Simulation summary

[HSE06+D3] CsSbO₂ (space group No. 15): computed least direct gap = 3.50 eV, density = 5.28 g/cm³, energy above competing phases = -46 meV/atom
[HSE06] CaHf(BO₃)₂ (space group No. 148): computed least direct gap = 6.98 eV